First-principles data

| Compound | Symmetry | Case | Functional | Remark | Total magnetic moment per atom [μB per atom] |
|---|---|---|---|---|---|
| VPtSSe3 | P3m1 | on the lattice of TaPtSSe3 | rVV10 | - | 0.18 |
| Pd3NiAu2 | P4/mmm | - | LDA (VWN) | - | 0.21 |
| Cs₃RbIr₂Cl₂Br₁₀ | Pmm2 | - | LDA | doubtful: the smearing may have much effect on the result | 0.05 |
| CuMg₃O₄ | R3̄m | on the lattice of CdMg3O4 | GGA-PBEsol | - | 0.12 |
| VSn2PtS8 | P-3m1 | - | rev-vdW-DF2 | - | 0.08 |
| TiCl₃ | - | ultrathin sheet, +1% uniaxial strain along a shortest lattice vector | r²SCAN | - | 0.25 |
| Co₃Pd₂Ge₃ | P3m1 | on the lattice of Co3Pd2Ni3 | AM05 | - | 0.25 |
| CrPt₆Cu | Fm3̄m | at 2 GPa | MGGAC | - | 0.43 |
| Ir₈FeCo | Cmmm | - | r²SCAN | - | 0.53 |
| Rb₂AgNiF₆ | Fm3̄m | - | BLYP | - | 0.10 |
| Fe₂Pd₃ | Cmcm | spins up-down-up-down | GGA-PBEsol | - | 0.00 |
| BaFeIrO₆ | P312 | at 1.5 GPa | LDA | - | 0.12 |
| Sr₂Cu₂Cr₂TeS₅ | Pm | - | SCAN+rVV10 | - | 0.50 |
| Cr2OSBr2 | Pmmn | at 1 GPa | TM | - | 1.00 |
| Cu₂YMnSe₄ | I4̄2m | - | r²SCAN | - | 0.50 |
| CsCrSO₆ | P312 | on the lattice of CsMoSO6 | LAK | - | 0.11 |